Computed values

Crystal  Symmetry  Case  Theory  Remark  Result
CeIrSb  Pnma  (010) surface, 9.1 Å film  MS-B86bl  -  ionization potential 3.58 eV
monoclinic Ir7NiSn3Ge  Cm  -  SevenNet-l3i5 (machine-learned potential)  -  Voigt–Reuss–Hill shear modulus 44.84 GPa; aggregate Young's modulus Y (VRH) 125.3 GPa; maximum zone-centre phonon frequency ω_max of the modelled cell 232.4 cm⁻¹; mixing energy relative to Ir7NiGe4 and Ir7NiSn4 in the C2/m structure 11.88 meV/atom; Poisson's ratio (Hill) 0.398; speed of sound (longitudinal, polycrystalline) 4.065 km s⁻¹
rhombohedral Ca3Mg7Zn2  R-3m  -  r²SCAN  -  unit-cell parameter a 6.108 Å; lattice constant c 28.28 Å
cubic MoFe2Al  Fm-3m  Pb substituting for Mo (Pb_Mo), substitution level 1/8  PBEsol+DMFT  not the ground state  largest screened d-shell local moment in the paramagnetic phase 0.570 Bohr magnetons; highest instantaneous on-site magnetic moment of the d electrons 1.778 Bohr magnetons
monoclinic Fe2Co3Ni2  C2/m  -  r²SCAN  -  net magnetic moment μ 1.78 Bohr magnetons per atom
CsCl-type uranium arsenide  -  Si substituting for As (Si_As), substitution level 1/16  PBEsol  -  substitution energy 1.19 eV
RuPtP  F-43m  -  r²SCAN  -  formation enthalpy -0.54 eV atom⁻¹
Ag6Cu  R-3  (11-20) surface, 11.2 Å film  vdW-DF2  doubtful: it includes the strain energy of another functional's geometry  surface energy per unit area 0.73 J/m^2